DFT results

According to PET-OMat-S (machine-learned potential), Al3BP3Sb (Amm2) has a min. optical phonon freq. at Γ (imag. as negative) of 85.04 cm⁻¹.
At the EAM (force field) level, AgCu3Al2 (P3m1) shows a min. optical phonon freq. at Γ (imag. as negative) of 43.11 cm⁻¹.